First-principles data

formula & symmetry & functional & result \\
\hline
CrSI & P42/mmc, no. 131 & r2SCAN & V/N 24.6 Å³ per atom \\
Li3Cu3P2 & R3m, no. 160 & PBE & V/N 12.1 Å³ per atom \\
PbLuInS4 & Pnma, no. 62 & r2SCAN & ΔEf -1.30 eV per atom \\
Cs2SiCl6 & Fm-3m & r2SCAN & crystal density 3.10 g/cc; energy relative to competing phases -5 meV/atom; cohesive energy of the solid 3.34 eV per atom \\
LuBeF5 & P4/n, no. 85 & r2SCAN & net magnetic moment μ 0.00 μ_B/atom \\
NaTi2CO2 & P-3m1, no. 164 & r2SCAN+rVV10, for the best-conducting or the mean polarisation & ħω at interband Im ε = 1 (best-conducting or mean polarization) 1.55 eV; energy ħω_pl of the lowest plasma resonance (highest-conductivity or mean polarisation) 1.48 eV \\
NaGaSi & P4/nmm, no. 129 & r2SCAN & crystal density 3.23 g/cc; cohesive energy of the solid 2.93 eV per atom; density of states at the Fermi energy 0.17 per eV per atom \\
Rb2Ba4O & F-43m & PBE & crystal density 2.55 g/cc; energy relative to competing phases 136 meV/atom; cohesive energy of the solid 2.34 eV per atom; density of states at the Fermi energy 1.31 per eV per atom \\
IrSnAs & Pmn21, no. 31 & r2SCAN & V/N 19.4 Å³ per atom \\
KPd2P2 & P4/mmm, no. 123 & r2SCAN & ΔEf -0.48 eV per atom \\
LuAu4Al4 & P4/mmm, no. 123 & PBE & net magnetic moment μ 0.00 μ_B/atom \\
NaMgAs & P4/nmm, no. 129 & HSE06, of the electrons alone, at long wavelengths & birefringence 0.268; index of refraction 2.610 \\